First-principles data

According to PBEsol on HSE06 geometries, Ti on the Hf site paired with a vacant Si site in HfSiO4 in I41/amd (charge -1, spin 1/2, about C2v symmetry, nucleus: Si with 4 O at 1.62 to 1.64 Å, 4.28 Å from the atom with the most spin, mean of 2 alike) has a net spin on the atom (in its Voronoi cell) of 0.000 electrons.
At the PBEsol on HSE06 geometries level, W on the Hf site paired with the O self-interstitial in ordered Hf0.5Zr0.5O2 in Pc (polar orthorhombic phase, Hf and Zr in alternate (001) planes, charge -1, spin 1/2, about C1 symmetry, nucleus: W with 7 O at 1.85 to 2.24 Å, part of the defect and with the most spin) shows a net spin on the atom (in its Voronoi cell) of 0.691 electrons.